Calculated properties

compound	method	remark	0 K thermochemical limit for the reaction [eV]
the gas-phase dissociative ionization e⁻ + Ta(NEt)Br3 → Ta(NEt)Br2⁺ + Br + 2 e⁻	B2GP-PLYP-D3(BJ)//ωB97X-D3(BJ)	not checked against measurements	11.87